Calculated properties

The (110) surface plane of Nb-Rh-Al compound NbRh₂Al₃ (P4/mmm) (d_slab = 10.4 Å) was studied in GGA-PBEsol, where its WF equals 4.62 eV.

The (11-20) surface plane of Ru-Co-Pt-Al compound RuCo₂PtAl₄ (R-3m) (d_slab = 4.1 Å) was studied in r²SCAN (remark: doubtful), where its WF equals 4.84 eV.

The (11-20) surface of Zn2WMoN4 (P-6m2) (5.8 Å film) was studied in HSE (remark: doubtful: the run may have ended in a false, metastable or unconverged electronic or spin state), where its WF equals 3.92 eV.

Within DFT-LDA, the (110) surface plane of Pt-Pd-Cu compound Pt₂PdCu₃ (P4/mmm) (d_slab = 7.7 Å) is found to have a WF of 5.53 eV.